Zr3Pd2Ni2Bi2Sb2 (space group Pm) by r2SCAN meta-GGA -> volume 20.9 Å³/atom